## RuMgCaH6 in F-43m
HSE06 results
computed VBM–CBM gap: 4.15 eV